Calculated properties

W2InAgO8 (space group No. 13), neutral oxygen vacancy, 4g (0.37, 0.4, 0.45), oxygen-rich growth by DFT (r2SCAN) -> unrelaxed formation energy 5.20 eV, change of net moment 0.0 μB
Sr2CuSi (space group R3m) by r²SCAN+rVV10 -> volume 31.4 Å³/atom
GaAuV(101) slab (space group No. 129), outermost layer Ga, subsurface V by DFT (r2SCAN) -> work function 4.05 eV
Th3Si2(110) slab (space group No. 127), outermost layer half a plane of Th, subsurface Th by DFT (r2SCAN) -> outer atoms move out from slab middle (Th) -0.21 Å
InYS3 (space group No. 40) by hybrid DFT (HSE06) -> theoretical layer band gap 3.35 eV
BaMgF4 (space group Cmc21), neutral Mg vacancy, Mg-rich by DFT (r2SCAN) -> formation energy 12.73 eV
orthorhombic Sr2SiO4(010) slab, outermost layer O, subsurface Sr2SiO2, from the bulk band edges by DFT (r2SCAN) -> electron affinity 0.35 eV
4H-SiC, silicon vacancy complexed with magnesium replacing silicon by DFT (r2SCAN) (remark: Mg_Si–v_Si(-2) can rearrange into a lower defect; Mg_Si–v_Si(-3) can rearrange into a lower defect; Mg_Si–v_Si can rearrange into a lower defect) -> transition level above valence band (-2/-3) 1.76 eV
Nb4N5 (space group No. 87), dilute-limit Al incorporation by DFT (r2SCAN) (remark: it replaces Nb; with a chemical potential of -2.73 eV for the replaced atom) -> heat of solution from its element -2.11 eV
Sr3CuPtO6 (space group C2/c), (11-1) surface, ending in Sr over Sr and 2 O, from the bulk band edges by DFT (r2SCAN) -> electron affinity 1.67 eV
HfO2 (space group Pca21), F on O's site next to interstitial O by hybrid DFT (HSE06) (remark: F_O–O_i(-1) has rearranged away from the named sites) -> binding energy (positive if they attract) (F_O(+1) + O_i(-2) → F_O–O_i(-1)) 1.08 eV
LaBi3Te6 (space group P21/m), Zr on La's site by r²SCAN+rVV10 with HSE06 band edges -> transition level above valence band (+1/0) 0.89 eV, transition level below conduction band (+1/0) 0.24 eV
SnCdSbP (space group No. 9), lithium replacing cadmium by DD-RSH-CAM -> transition level above valence band (0/-1) 0.02 eV, transition level below conduction band (0/-1) 0.56 eV
zinc-blende ZnS (space group No. 216), nitrogen replacing sulfur, at the allowed chemical potentials that minimize its formation energy by r²SCAN with HSE06 band edges (remark: further charges may be stable) -> formation energy with Fermi level at valence band top (charge +2) 3.09 eV, formation energy with Fermi level at valence band top (charge +1) 3.12 eV, formation energy with Fermi level at valence band top (charge -1) 3.25 eV
InSb2S4Cl(10-1) slab (space group No. 12), outermost layer SCl, subsurface Sb by r²SCAN+rVV10 -> cleavage energy 28.7 meV/Å², tensile surface stress averaged over directions -0.1 N/m
CaS2C2N2 (space group No. 15), sulfur antisite on the nitrogen site by hybrid DFT (HSE06) -> transition level above valence band (+1/0) 2.29 eV, transition level below conduction band (+1/0) 2.31 eV, transition level above valence band (0/-1) 2.38 eV, transition level below conduction band (0/-1) 2.22 eV, transition level above valence band (-1/-2) 3.31 eV, transition level below conduction band (-1/-2) 1.29 eV
YAlO3 (space group Pnma), neutral Al vacancy, Al-rich by DFT (r2SCAN) -> formation energy 13.04 eV
chalcopyrite AlAgS2, interstitial sulfur by hybrid DFT (HSE06) -> transition level above valence band (+1/0) 0.38 eV, transition level below conduction band (+1/0) 2.78 eV, transition level above valence band (0/-2) 2.49 eV, transition level below conduction band (0/-2) 0.66 eV
Li4GeO4 (space group No. 63), germanium vacancy by hybrid DFT (HSE06) (remark: further charges may be stable) -> transition level above valence band (+2/0) 1.84 eV, transition level below conduction band (+2/0) 4.35 eV, transition level above valence band (0/-1) 2.48 eV, transition level below conduction band (0/-1) 3.71 eV, transition level above valence band (-1/-2) 3.22 eV, transition level below conduction band (-1/-2) 2.97 eV
tetragonal WNiSr2O6(100) slab, outermost layer O, subsurface O by r²SCAN+U -> surface energy 1.19 J/m2
Zn2Au2MgSc(10-10) slab (space group No. 164), outermost layer AuZn, subsurface AuZn and, on the other side, outermost layer ScMg, subsurface AuZn by DFT (r2SCAN) -> mean surface energy 1.42 J/m², mean tensile surface stress averaged over directions 0.3 N/m
anti-K2NiF4-type Ba4As2O(101) slab, outermost layer BaO, subsurface Ba, from the bulk band edges by r²SCAN+rVV10 -> ionization potential 2.13 eV
SrIrIn4 (space group Pmma), (100) surface, ending in half a plane of In over In and SrIrIn by DFT (r2SCAN) -> outer atoms move out from slab middle (In) 0.08 Å
CaAl2O4 (space group P21/c), interstitial Al by r²SCAN with HSE06 band edges (remark: further charges may be stable) -> emission width at 300 K (hole capture at charge +1) 0.88 eV